Simulation summary

Task: estimate the r2SCAN+rVV10 result for triclinic B12FeH12 (space group P-1, No. 2).
Answer: average partial charge on iron by Bader partitioning 1.22 e, average partial charge on boron by Bader partitioning 0.50 e and average partial charge on hydrogen by Bader partitioning -0.60 e

Q: What does r2SCAN+U+rVV10 give for MnO2 (space group R-3m)?
A: The average partial charge on manganese by Bader partitioning is 2.00 e and the average partial charge on oxygen by Bader partitioning is -1.00 e.

Task: estimate the DFT (r2SCAN) result for orthorhombic Mg8ZnGa2 intermetallic (space group Immm, No. 71).
Answer: average partial charge on magnesium by Bader partitioning 1.34 e, average partial charge on zinc by Bader partitioning -3.87 e and average partial charge on gallium by Bader partitioning -3.44 e

Task: estimate the DFT (r2SCAN) result for La2Pd2Cu (space group C2/m).
Answer: average partial charge on lanthanum by Bader partitioning 1.45 e, average partial charge on palladium by Bader partitioning -1.21 e and average partial charge on copper by Bader partitioning -0.48 e

Q: What does DFT (r2SCAN) give for orthorhombic CuIn3 intermetallic (space group Pnma, No. 62)?
A: The average partial charge on copper by Bader partitioning is -0.41 e and the average partial charge on indium by Bader partitioning is 0.14 e.

Q: What does r2SCAN+rVV10 give for Sr3Rh2Sb4 (space group C2/m)?
A: The average partial charge on strontium by Bader partitioning is 1.37 e, the average partial charge on rhodium by Bader partitioning is -0.74 e and the average partial charge on antimony by Bader partitioning is -0.65 e.

Task: estimate the DFT (r2SCAN) result for tetragonal Sc4CoAu3 intermetallic (space group P4/mmm, No. 123).
Answer: average partial charge on scandium by Bader partitioning 1.60 e, average partial charge on cobalt by Bader partitioning -1.46 e and average partial charge on gold by Bader partitioning -1.65 e

Task: estimate the DFT (r2SCAN) result for LaAlO3 (space group P21/c).
Answer: average partial charge on lanthanum by Bader partitioning 2.19 e, average partial charge on aluminum by Bader partitioning 2.56 e and average partial charge on oxygen by Bader partitioning -1.58 e